Computed values

With rev-vdW-DF2, we obtain for the reaction Ir(cod)(Cp)* → Ir(cyclo[CCH2CH2CHCHCH2CH2CH])(Cp)* + H* on Ir(111) (cod: 1,5-cyclooctadiene) (remark: this method missed its lab check) an activation barrier relative to the adsorbed reactant of 0.36 eV and a transition-state energy referenced to the vapor-phase reactant of -0.86 eV.

With RPBE//rev-vdW-DF2, we obtain for the reaction Ru(tmm)(CO)* → Ru(tmm)* + CO* on Ru(10-15) (tmm: trimethylenemethane) (remark: the top lies below the separated reactants or products) an activation barrier relative to the adsorbed reactant of 0.23 eV.

With r2SCAN+rVV10//rev-vdW-DF2, we obtain for PO* → O* + P* on Mo(110) (remark: the same calculation in rev-vdW-DF2 missed its lab check) an activation barrier relative to the adsorbed reactant of 0.17 eV.

Calculations on the reaction Ni(acac)2* → Ni(acac)* + acac* on Al/Ni-terminated NiAl(110) precovered with 2.4 CH3 per nm² (1.64 nm² cell, acac: acetylacetonate) with RPBE//rev-vdW-DF2 (remark: only an estimate, as no saddle converged; the reactant is unbound in this method, so this means little) yield an activation barrier relative to the adsorbed reactant of 1.02 eV.

With optB88-vdW//rev-vdW-DF2, we obtain for the dissociation of adsorbed CCHCHCHCCH₂CH₂CHO into adsorbed CCHCHCHCCH₂CH₂CO and H on Rh(111) (remark: the same calculation in rev-vdW-DF2 missed its lab check) an activation barrier relative to the adsorbed reactant of 0.20 eV.